DFT results

compound  symmetry  case  method  remark  result
monoclinic Mg<sub>3</sub>MoN<sub>4</sub>  #12  (1 1 0) facet, 11.2 Å thick film  HISS  doubtful: it includes the strain energy of another functional's geometry  surface energy per unit area 1.88 J/m2
TaWS3Se  Pm  sheet, 2 layers  rVV10  -  average DOS within approximately ±0.2 eV of the Fermi level 0.420 states/eV per atom
orthorhombic Cd<sub>2</sub>OSe  #36  (1 0 0) facet, 7.5 Å thick film  r2SCAN  -  CBM depth below vacuum 4.46 eV
trigonal RbCoBiCl<sub>6</sub>  #149  (11-20) facet, 6.7 Å thick film  r2SCAN  -  magnetization M 0.33 μB/atom
tetragonal Ca<sub>2</sub>IrAgC  #123  Pb<sub>Ag</sub>, sublattice concentration 1/6  vdW-DF2  doubtful: it includes the strain energy of another functional's geometry  substitutional energy 0.27 eV
trigonal HfMoN  #156  -  PBEsol  -  average DOS within approximately ±0.4 eV of the Fermi level 0.341 states/eV per atom
trigonal SrMg<sub>2</sub>P<sub>2</sub>  #164  (11-20) facet, 12.8 Å thick film  HSE12s  -  computed direct gap E<sub>g</sub>,dir 2.292 eV
tetragonal Mg<sub>2</sub>ZnO<sub>3</sub>  #129  (0 0 1) facet, 12.7 Å thick film  HSE12s  -  CBM depth below vacuum 2.45 eV
Nb2O2F3  C2/c  (001) surface, 13.4 Å film  r2SCAN+rVV10  -  surface energy per unit area 1.25 J/m2
tetragonal ordered Ta<sub>0.375</sub>Nb<sub>0.625</sub>  #123  -  HSE12s  -  average DOS within approximately ±0.4 eV of the Fermi level 1.223 states/eV per atom
orthorhombic BaPd<sub>4</sub>B  #62  neutral Pd<sub>i</sub>, periodic cell with 24 atoms  LDA  -  average DOS within approximately ±0.4 eV of the Fermi level 0.307 states/eV per atom
monoclinic LiSbS  #11  -  HSE06  -  computed gap between the highest occupied and lowest unoccupied levels 0.000 eV
Hf3Ir2Au3  P-62m  Cd substituting for Au, 1 in 9  PBEsol  doubtful  average DOS within approximately ±0.4 eV of the Fermi level 0.493 states/eV per atom
Ba₂LaRuO₆  P1̄  Sc_Ba center, 1-in-6 replacement  r2SCAN  not the ground state  total magnetic moment per cell 8 Bohr magnetons; maximum spin magnetic moment on a single atom 1.706 Bohr magnetons
tetragonal Mg<sub>8</sub>Bi  #139  -  MS-PBEl  -  average DOS within approximately ±0.2 eV of the Fermi level 0.399 states/eV per atom
monoclinic Pt<sub>4</sub>Ag  #12  (0 0 1) facet, 17.9 Å thick film  LDA  -  work function 6.10 eV